Calculated properties

1. YTi₃N₄ (Pm3̄m): PW91 (remark: doubtful: it includes the strain energy of another functional's geometry) energy of mixing ΔE_mix (reference states: YN and TiN, both in space group Fm3̄m) 228.0 meV atom⁻¹
2. YTiN2 (P4/mmm): GGA-PBE (remark: doubtful: the cell and its end members may not have kept one structure) energy of mixing ΔE_mix (reference states: YN and TiN, both in space group Fm3̄m) 261.5 meV atom⁻¹